Formula	Functional	Shortest Cd-N distance (centre to ligand) [Å]	Longest Cd-N distance (centre to ligand) [Å]	Intrinsic atomic orbital charge on the central Cd [e]	Bader charge on the central Cd [e]	Distance between the two central atoms [Å]
gaseous [Cd(NH2)2]2	PBE0-D3(BJ)	2.042	2.225	1.34	1.04	3.307
gaseous [Cd(NMe2)2]2	PBE0-D3(BJ)	2.027	2.304	1.34	1.05	3.235